DFT results

At the HSE06 on r²SCAN geometries level, an O atom (bonded to 1 Ga and 3 Zn; 3.22 Å from the defect) at an O vacancy holding one H (charge -1; as H on metal; the missing O was bonded to 1 Ga and 2 Zn; nearest metals Zn at 1.3 Å, Zn at 1.6 Å, Ga at 1.7 Å, In at 3.1 Å and Zn at 3.5 Å) in amorphous InGaZnO$_{4}$ with a low mass density of 5.24 g cm⁻³ (remark: such values missed their lab check; a learned potential made the glass; metals trap two of the electrons, and in HSE06 such forms are almost never as stable as charge +1; the sign means little, as η is near 1) shows a quadrupole coupling C_Q of ¹⁷O of -1.98 MHz.